Simulation summary

Formula  Symmetry  measured  Method  Result
Ga₃AlP₃As  No. 38  -  r2SCAN  lowest optical phonon at the zone centre (negative if imaginary) 78.68 cm⁻¹; mean lattice thermal conductivity at 300 K 47.17 W/(m K); mean lattice thermal conductivity at 300 K with a single isotope of each element 48.66 W/(m K)
BeAg2TiSe4  I-4  -  r2SCAN  formation energy -0.7 eV/atom
rhombohedral LaGaO₃  -  LaGaO3 (orthorhombic perovskite, Pnma): band gap 4.4 eV  TPSSh  computed band gap 4.9 eV
HgAlSbTe  No. 160  -  PBEsol  computed band gap 0.2 eV